DFT results

formula	space group	system	theory	remark	calculated band gap Eg [eV]
HgCdC₂N₄	R-3m, No. 166	2 + 2 superlattice	HSE06	-	2.4
SnTi₃	Cmcm, No. 63	-	HISS+SOC	-	0.0
CrVO4-type indium orthovanadate	-	-	rVV10	-	3.0
Mo3MnSn2C2	P3m1	-	HLE17	-	0.0
GaAlSe₂Te	R3m, No. 160	-	B3LYP	doubtful	1.2
FeAgCl₃I	P1, No. 1	-	r2SCAN	-	1.1
InAuGeS₄	I-4, No. 82	-	HSE06	-	2.1
LiCoIrSi	F-43m	1 + 1 superlattice	HSE12s	-	0.0